{"compound": "Ca2CrSbO6", "space_group": "C2/m, no. 12", "method": "MACE-MPA-0+D3(BJ) (machine-learned potential)", "Hill-averaged shear modulus GH [GPa]": 75.99, "Hill Young's modulus EH [GPa]": 197.3, "ν (Hill average)": 0.298, "vL (polycrystal) [km/s]": 7.328, "aggregate shear-wave velocity VS [km/s]": 3.931, "ΘD (elastic) [K]": 573.8}